Formula; Case; Functional; Remark; Result
Cu(111) (clean surface); "bis(ethylcyclopentadienyl)ruthenium adsorbed on a full inhibitor layer of octylphosphonic acid (bound by OctPO3H2 → PC8H18O3* + ½ H2; 5.4 per nm²), supercell area of 1.48 nm²"; transition-state theory on optB88-vdW//r2SCAN+rVV10; "not checked against measurements; with estimated vibrations"; log10 k_des (k_des in s⁻¹) for desorption of the intact molecule at 150 °C 12.0
W(110) (clean surface); "tetraisopropoxohafnium adsorbed on a full inhibitor layer of butanethiol (bound by BuSH → C4H9S* + ½ H2; 6.1 per nm²), supercell area 1.48 nm², p_gas = 10 Pa"; transition-state theory on optB88-vdW//r2SCAN+rVV10; "not checked against measurements; with estimated vibrations"; log10 of the equilibrium site occupancy (fraction of sites) by the intact molecule at 250 °C, neglecting reactions -7.1
TiN (100), bare; "reaction Mo(cht)(CO)3 → Mo(cht)(CO)2* + CO* (Mo(cht)(CO)3 = tricarbonyl(cycloheptatriene)molybdenum) at a full inhibitor layer of acetylacetone (enol) (bound by Hacac → C5H7O2* + ½ H2; 3.4 per nm²), supercell area of 1.78 nm²"; r2SCAN+rVV10; "not checked against measurements; from a constrained structure, not a true saddle"; "TS energy relative to separated reactants 3.61 eV; ΔE‡ shift of the TS level by the inhibitor (inhibited − uninhibited, best site on each) 4.66 eV"
dimerized Si(100) (2×1) with one Si-H bond on every dimer atom vs. a-SiO2 with [OH] = 4.1 nm⁻²; initial uptake of bis(2,4-dimethylpentadienyl)ruthenium with no inhibitor, p_precursor = 10 Pa; transition-state theory on rev-vdW-DF2//r2SCAN+rVV10 (no better than guessing on published processes); "this method missed its lab check on sticking probabilities; first steps on ideal surfaces, not a film's selectivity; one patch of a glass that a learned potential made; the slab has a lower form; this approach missed its lab check on selectivity; uptake on H-terminated Si may be too low; uptake on SiO2 is rough"; "log10 of the ratio of the uptake rate on H-terminated Si to that on SiO2 at 150 °C -3.2; log10 of the ratio of the uptake rate on H-terminated Si to that on SiO2 at 250 °C -2.8; log10 of the ratio of the uptake rate on H-terminated Si to that on SiO2 at 350 °C -2.2"
model Ru native oxide: disordered RuO2 overlayer on Ru(0001), 3.8 OH per nm²; reaction O-H* + Ru(acac)3 → O-Ru(acac)2* + Hacac (Ru(acac)3 = tris(acetylacetonato)ruthenium), supercell area 1.57 nm², p_gas = 10 Pa; transition-state theory on rev-vdW-DF2//r2SCAN+rVV10; "this method missed its lab check on sticking probabilities; its electronic state is in doubt; one patch of a glass that a learned potential made"; "Arrhenius Ea of the reaction from the adsorbed state at 250 °C 1.19 eV; log10(k/s⁻¹) from the adsorbed state at 250 °C 1.6; log kb (base 10, backward reaction, s⁻¹) at 250 °C 3.5; lg of the reactive collision probability at the surface at 250 °C -7.2"
clean C54-TiSi2(001); "reaction MoCl5 → MoCl4* + Cl* at a full inhibitor layer of bis(dimethylamino)dimethylsilane (bound by SiMe2(NMe2)2 → SiC4H12N* + C2H6N*; 1.3 per nm²), supercell area of 1.57 nm²"; r2SCAN+rVV10; "not checked against measurements; from a constrained structure, not a true saddle; the inhibitors move aside, over an unknown barrier; the slab has a lower form"; "TS energy relative to separated reactants -5.76 eV; activation barrier relative to the adsorbed state 0.21 eV; ΔE‡ shift of the TS level by the inhibitor (inhibited − uninhibited, best site on each) 1.49 eV"
amorphous MoO3 with 4.1 OH/nm² (model of the native oxide on Mo); "reaction [C6H6N]* + Ru(EtCp)2 → EtCp* + [C6H6N]Ru(EtCp) (Ru(EtCp)2 = bis(ethylcyclopentadienyl)ruthenium) at a full inhibitor layer of aniline (bound by aniline + OH* → C6H6N* + H2O; 2.7 per nm²), supercell area of 1.46 nm²"; rev-vdW-DF2//r2SCAN+rVV10; "not checked against measurements; a structure isn't fully relaxed; from a constrained structure, not a true saddle; one patch of a glass that a learned potential made"; "TS energy relative to separated reactants 1.48 eV; activation barrier relative to the adsorbed state 2.30 eV"
Mo(110) (clean surface); "reaction Ta(NtBu)(NMe2)3 → Ta(NtBu)(NMe2)2* + NMe2* (Ta(NtBu)(NMe2)3 = (tert-butylimido)tris(dimethylamido)tantalum) at a full inhibitor layer of (dimethylamino)trimethylsilane (bound by SiMe3(NMe2) → SiC5H14N* + ½ H2; 2.0 per nm²), less one molecule per cell,, supercell area of 1.54 nm²"; r2SCAN+rVV10; -; "Bader charge of the reacting Mo atom at the transition state 0.30 e; Bader charge of the reacting Ta atom at the transition state 2.07 e; Bader charge of the reacting N atom at the transition state -1.17 e"
Ru(0001) (clean surface); "tris(acetylacetonato)ruthenium adsorbed on a full inhibitor layer of acetic acid (bound by AcOH → C2H3O2* + ½ H2; 7.6 per nm²), supercell area of 1.57 nm²"; rev-vdW-DF2//r2SCAN+rVV10; not checked against measurements; E_ads of the molecule (negative = bound) -0.57 eV
Si0.5Ge0.5(100), with OH on each dimer's Si and H on its Ge, on alternate sides of the row; reaction O-H* + Hf(NMe2)4 → O-Hf(NMe2)3* + HNMe2 (Hf(NMe2)4 = tetrakis(dimethylamido)hafnium), 1.22 nm² cell, gas at 10 Pa; transition-state theory on ωB97M-V//r2SCAN+rVV10; "r2SCAN+rVV10 missed its lab check on sticking probabilities; an upper limit; no saddle was found; one random arrangement of the alloy"; lg of the reactive collision probability at the surface at 250 °C 0.0
amorphous HfO2 surface with an OH density of 6.7 nm⁻²; "H2O adsorbed on a full inhibitor layer of methanethiol (bound by MeSH + OH* → CH3S* + H2O; 3.3 per nm²), supercell area of 1.19 nm²"; optB88-vdW//r2SCAN+rVV10; "r2SCAN+rVV10 missed its lab check on layers' densities and losses; one patch of a glass that a learned potential made"; E_ads of the molecule (negative = bound) -0.47 eV
Si(100)-(2×1), with one NH2 and one H on each dimer, and every NH2 on the same side of the row; "MoCl5 adsorbed on a full inhibitor layer of butanethiol (bound by BuSH + NH2* → C4H9S* + NH3; 3.4 per nm²), 1.18 nm² cell, gas at 10 Pa"; transition-state theory on rev-vdW-DF2//r2SCAN+rVV10; "not checked against measurements; with estimated vibrations"; log10 of the equilibrium site occupancy (fraction of sites) by the intact molecule at 400 °C, neglecting reactions -8.9
methylated a-SiO2 slab modeling SiOCH, bearing 2.8 Si-CH3 groups and 1.4 OH groups per nm²; "HCl adsorbed on a full inhibitor layer of acetic acid (bound by AcOH + OH* → C2H3O2* + H2O; 0.7 per nm²), supercell area 1.45 nm², p_gas = 10 Pa"; transition-state theory on r2SCAN+rVV10; "this method missed its lab check on layers' densities and losses; one patch of a glass that a learned potential made; the slab may have a lower form"; log10 of the equilibrium site occupancy (fraction of sites) by the intact molecule at 250 °C, neglecting reactions -7.2
bare WC(0001), ending in W versus methylated amorphous SiO2 (a model of SiOCH), with 2.8 Si-CH3 and 1.4 OH per nm²; initial uptake of tricarbonyl(2,3-dimethylbutadiene)ruthenium with no inhibitor, p_precursor = 10 Pa; transition-state theory on optB88-vdW//r2SCAN+rVV10 (no better than guessing on published processes); "r2SCAN+rVV10 missed its lab check on sticking probabilities; first steps on ideal surfaces, not a film's selectivity; one patch of a glass that a learned potential made; the slab may have a lower form; this approach missed its lab check on selectivity; uptake on SiOCH may be too low; uptake on WC(0001) may be too high"; log₁₀ of the uptake-rate ratio of WC(0001) to SiOCH at 150 °C 10.5
amorphous Si3N4, surface groups: 4.3 NH2/nm² + 4.3 NH/nm²; "reaction N-[C6H12BO2]* + HfCl4 → N-HfCl3* + [C6H12BO2]Cl at a full inhibitor layer of pinacolborane (bound by HBpin + H* → BC6H12O2* + H2; 1.7 per nm²), supercell area of 1.16 nm²"; r2SCAN+rVV10; "not checked against measurements; its edge-sharing tetrahedra may be unusually reactive; one patch of a glass that a learned potential made; the slab has a lower form"; "energy change of reaction from isolated reactants to adsorbed products -1.13 eV; reaction energy from the separated reactants to the separated products -0.18 eV"
amorphous Al2O3 with a surface F density of 7.2 nm⁻²; "tricarbonyl(trimethylenemethane)ruthenium adsorbed on a full inhibitor layer of (dimethylamino)trimethylsilane (bound by SiMe3(NMe2) → SiMe3(NMe2)*; 0.9 per nm²), supercell area of 1.11 nm²"; transition-state theory on rev-vdW-DF2//r2SCAN+rVV10; "not checked against measurements; one patch of a glass that a learned potential made; the slab has a lower form; with estimated vibrations"; "Arrhenius activation energy of molecular desorption at 250 °C 0.62 eV; log10 k_des (k_des in s⁻¹) for desorption of the intact molecule at 150 °C 10.2; log10 k_des (k_des in s⁻¹) for desorption of the intact molecule at 250 °C 11.6; log10 k_des (k_des in s⁻¹) for desorption of the intact molecule at 350 °C 12.5"
Rh(111) (clean surface); "reaction [C4H9S]* + MoCl5 → Cl* + [C4H9S]MoCl4 at a full inhibitor layer of butanethiol (bound by BuSH → C4H9S* + ½ H2; 7.0 per nm²), supercell area 0.99 nm², p_gas = 10 Pa"; transition-state theory on optB88-vdW//r2SCAN+rVV10; "not checked against measurements; a surface atom is drawn up, over an unknown barrier; an inhibitor lifts off the surface, over an unknown barrier; from a constrained structure, not a true saddle; its electronic state is in doubt; r2SCAN+rVV10's magnetism here may be an artefact; with estimated vibrations"; lg of the reactive collision probability at the surface at 400 °C -25.6
Pt(111) (clean surface); "reaction [C4H7O]* + MoCl5 → Cl* + [C4H7O]MoCl4* at a full inhibitor layer of butanal (bound by butanal → C4H7O* + ½ H2; 5.4 per nm²), supercell area of 1.67 nm²"; rev-vdW-DF2//r2SCAN+rVV10; "not checked against measurements; an unconfirmed saddle; the reference layer relaxed to a lower form"; TS energy relative to separated reactants 1.43 eV
θ-TaN(0001) terminated by a full layer of NH at the next N sites; reaction N-H* + Ru(EtCp)2 → N-Ru(EtCp)* + EtCpH (Ru(EtCp)2 = bis(ethylcyclopentadienyl)ruthenium), supercell area 0.89 nm², p_gas = 10 Pa; transition-state theory on optB88-vdW//r2SCAN+rVV10; "r2SCAN+rVV10 missed its lab check on sticking probabilities; a structure isn't fully relaxed; crowded by its periodic images; its electronic state is in doubt"; "Arrhenius Ea of the reaction from the adsorbed state at 250 °C 3.16 eV; log10(k/s⁻¹) from the adsorbed state at 250 °C -16.6; log kb (base 10, backward reaction, s⁻¹) at 250 °C -2.8; lg of the reactive collision probability at the surface at 250 °C -23.7"
a-Ta2O5 (4.7 OH nm⁻²) bearing O-Ru(dmpd)* from O-H* + Ru(dmpd)2 → O-Ru(dmpd)* + Hdmpd; H2 adsorbed, supercell area 1.27 nm², p_gas = 10 Pa; transition-state theory on optB88-vdW//r2SCAN+rVV10; "not checked against measurements; one patch of a glass that a learned potential made; the precursor's own reaction is doubtful; the reference surface relaxed to a lower form; the slab has a lower form"; log10 of the equilibrium site occupancy (fraction of sites) by the intact molecule at 250 °C, neglecting reactions -8.0
amorphous Si2N2O with 1.7 NH2, 3.4 OH and 3.4 NH per nm²; reaction O-H* + Hf(OtBu)4 → O-Hf(OtBu)3* + tBuOH (Hf(OtBu)4 = tetrakis(tert-butoxo)hafnium), 1.18 nm² cell; optB88-vdW//r2SCAN+rVV10; "r2SCAN+rVV10 missed its lab check on barriers; crowded by its periodic images; its edge-sharing tetrahedra may be unusually reactive; one patch of a glass that a learned potential made; the slab has a lower form"; TS energy relative to separated reactants -1.28 eV
(0001) facet of hexagonal La2O3 bearing 10.0 hydroxyl (OH) groups per square nanometer; "reaction [C6H5N]H* + Hf(NMe2)4 → [C6H5N]Hf(NMe2)3* + HNMe2 (Hf(NMe2)4 = tetrakis(dimethylamido)hafnium) at a full inhibitor layer of aniline (bound by aniline + OH* → C6H6N* + H2O; 3.3 per nm²), supercell area of 1.20 nm²"; optB88-vdW//r2SCAN+rVV10; "not checked against measurements; a higher saddle may lie on the way; an unconfirmed saddle; other bonds change too; the slab has a lower form; the surface has many forms, and lower ones may exist; the true top may be higher"; "TS energy relative to separated reactants 0.65 eV; activation barrier relative to the adsorbed state 1.67 eV"
adsorbate-free (010) face of NiSi (Miller indices referred to the Pnma cell with b shortest); "MoCl5 adsorbed on a full inhibitor layer of butanethiol (bound by BuSH → C4H9S* + H*; 4.4 per nm²), less one molecule per cell,, supercell area of 1.13 nm²"; rev-vdW-DF2//r2SCAN+rVV10; "not checked against measurements; includes a rearrangement of the surface; the reference layer relaxed to a lower form; the slab has a lower form"; E_ads of the molecule (negative = bound) -1.57 eV
hydroxylated m-ZrO2(-111) surface (4.5 bridging OH/nm²); "reaction [C2H5O]* + MoCl5 → Cl* + [C2H5O]MoCl4 at a full inhibitor layer of ethanol (bound by EtOH + OH* → C2H5O* + H2O; 4.5 per nm²), supercell area 1.33 nm², p_gas = 10 Pa"; transition-state theory on r2SCAN+rVV10; "not checked against measurements; from a constrained structure, not a true saddle; in the adsorbed product the ligand only bridges to the surface; the top may be a constrained point on the way into the layer; with estimated vibrations"; log kb (base 10, backward reaction, s⁻¹) at 400 °C 1.3